Calculated properties

Y2Zr2O7 pyrochlore (-0.8% equibiaxial strain in (001)) was studied in GGA-PBEsol (remark: doubtful), where its directionally averaged hole effective mass (harmonic mean) equals 0.823 m_e.